hydroxylated α-cristobalite SiO2(101) (single silanols, 4.9 OH/nm²), band of the C-H stretch of CH bonded to two C and Hf (5 modes per cell) at the reacting site after the step O-Hf(C5H5)(NMe2)(OH)* + H2O → O-Hf(C5H5)(OH)2* + HNMe2 (earlier: HfCp(NMe2)3 binds at O-H and loses NMe2 as HNMe2, then H2O replaces the grafted group's NMe2 with OH, releasing HNMe2), simulation cell of 1.6 nm² by r²SCAN+rVV10 (remark: the product may have lower forms) → ⟨d⟩ of the stretching bonds 1.082 angstrom, bond-parallel Cartesian force constant k∥ between the two bonded atoms 33.6 eV/Å²